Simulation summary

## amorphous Ga2O3 with one added Ga atom, averaged over the lowest-energy site in each cell
r2SCAN results
remark: not checked against measurements; a learned potential made the glass; charge or spin leaves the guest in some cells; a charge between them is left out, as it didn't stay on the guest
transition level above valence band (+3/+1): 2.04 eV

## GaAl7N8 [Cm], Pd at an interstitial site, atomically ordered alloy
HSE06 results
remark: a lower state may be missing; less sure for a partly filled d or f shell; a charge may not be stable; the host's gap may be too narrow; this method missed its lab check
transition level above valence band (+3/+2): 0.26 eV
transition level below conduction band (+3/+2): 4.97 eV
transition level above valence band (-1/-2): 4.81 eV
transition level below conduction band (-1/-2): 0.42 eV

## an extra Rh atom in organosilicate glass (SiCOH) with one methyl group to three Si, mean over cells' lowest sites
r2SCAN+rVV10 on r2SCAN geometries results
remark: not checked against measurements; the glass is a bond-switching model
transition level above valence band (+2/+1): 0.50 eV
transition level above valence band (+1/0): 2.59 eV
transition level above valence band (0/-1): 4.71 eV

## HZO [P-1], Gd replacing Hf, atomically ordered alloy
r2SCAN with HSE06 band edges results
remark: the host's gap may be too narrow; the carriers probably lie mostly on the host's atoms; this method missed its lab check; 4f levels left out
transition level above valence band (+1/-1): 0.70 eV
transition level below conduction band (+1/-1): 4.67 eV

## MgZnSe2 [P-4m2], interstitial Ni, an ordered alloy
G0W0@r2SCAN + r2SCAN+rVV10 relaxation energies results
remark: a lower state may be missing; less sure for a partly filled d or f shell; the host's gap may be too narrow; not converged with the cell's size; not checked against measurements
transition level above valence band (+1/0): 2.33 eV

## Ga3AlP4 [P-43m], Ag on Ga's site, an ordered alloy
r2SCAN with HSE06 band edges results
remark: less sure for a partly filled d or f shell; may be too deep; a charge may not be stable
transition level above valence band (+1/0): 0.11 eV
transition level below conduction band (+1/0): 2.18 eV

## cubic yttrium(III) oxide [Ia-3], Zn replacing Y, Y site surrounded by 6 O atoms averaging 2.28 Å away, m_tot(q = +1) = 2 μB, m_tot(q = 0) = 1 μB
r2SCAN results
remark: the same atoms are lower as another defect; this method missed its lab check
transition level above valence band (+1/0): 0.20 eV
transition level below conduction band (+1/0): 4.47 eV

## 4H-silicon carbide [P6_3mc], Si antisite on the C site complexed with Mg replacing Si, most stable geometry for each charge state
HSE06 results
remark: not checked against measurements
transition level above valence band (+3/0): 1.14 eV
pressure coefficient of the transition level's height above the valence band (+3/0): 15 meV/GPa
pressure coefficient of the transition level's depth below the conduction band (+3/0): -13 meV/GPa

## MgAl2O4 spinel [Fd-3m], W on Al's site
HSE06 results
remark: spin-orbit coupling matters here, and is left out; less sure for a partly filled d or f shell; the host's gap may be too narrow
transition level above valence band (0/-1): 6.69 eV
transition level below conduction band (0/-1): 0.49 eV

## zinc(II) selenide, I replacing Se
r2SCAN with HSE06 band edges + a hydrogenic model with r2SCAN's band mass results
remark: the host's gap may be too narrow; this method missed its lab check
transition level above valence band (+1/0): 2.40 eV
transition level below conduction band (+1/0): 0.02 eV

## aluminum arsenide, Ti replacing Al, most stable geometry for each charge state
r2SCAN results
remark: not checked against measurements
transition level above valence band (0/-1): 1.54 eV
pressure coefficient of the transition level's height above the valence band (0/-1): 17 meV/GPa
pressure coefficient of the transition level's depth below the conduction band (0/-1): -37 meV/GPa

## zirconium orthosilicate [I4_1/amd], Ca replacing Si
DD-RSH-CAM results
transition level above valence band (+3/+1): 2.11 eV
transition level below conduction band (+3/+1): 5.89 eV